[HSE06+D3(BJ)] rhombohedral phosphorus (P) (R-3m): computed band gap = 3.12 eV; vs experiment: P (A17, Cmce): band gap 0.3 eV
[HSE06+D3] CH4P2Te (P21212), at 0.5 GPa: computed band gap = 0.98 eV
[DFT (PBEsol)] monoclinic ReAu3Cu (C2/c), -3% biaxial strain in the (100) plane: computed band gap = 0.00 eV
[HSE06+D3(BJ)] C6H8I4Hg2N2 (P-1): computed band gap = 3.25 eV